Task: estimate the r²SCAN result for Zr₂Se₃ (P3̄1c, no. 163).
Answer: zirconium 4d density of states at the Fermi energy per eV per zirconium atom 0.87 and selenium 4p density of states at the Fermi energy per eV per selenium atom 0.083

Task: estimate the r²SCAN result for Ti₄BiSb (I4mm, no. 107).
Answer: titanium 3d density of states at the Fermi energy per eV per titanium atom 0.70, bismuth 6s density of states at the Fermi energy per eV per bismuth atom 0.007, bismuth 6p density of states at the Fermi energy per eV per bismuth atom 0.092, antimony 5s density of states at the Fermi energy per eV per antimony atom 0.004 and antimony 5p density of states at the Fermi energy per eV per antimony atom 0.083

Task: estimate the r²SCAN result for Ag₃InF₇ (Cm, no. 8).
Answer: silver 4d density of states at the Fermi energy per eV per silver atom 0.54, indium 5s density of states at the Fermi energy per eV per indium atom 0.001, indium 5p density of states at the Fermi energy per eV per indium atom 0.009 and fluorine 2p density of states at the Fermi energy per eV per fluorine atom 0.093

Q: What does r²SCAN give for Mg6HgCd2 (P-62m)?
A: The mercury 5d density of states at the Fermi energy per eV per mercury atom is 0.008 and the cadmium 4d density of states at the Fermi energy per eV per cadmium atom is 0.003.